Calculated properties

When Ga4In4As6SbP in #6 is calculated with SevenNet-l3i5 (machine-learned potential), the bulk modulus K is 50 GPa.

We ran PBE on CsKBr2 (cesium potassium bromide) in #166 and found that its bulk modulus K is 12 GPa.

When Ba2TiPbO6 (barium titanium lead oxide) in #99 is calculated with SevenNet-0 (machine-learned potential), the bulk modulus K is 99 GPa.

When B3P2N in #36 is calculated with MACE-MPA-0 (machine-learned potential), the bulk modulus K is 155 GPa.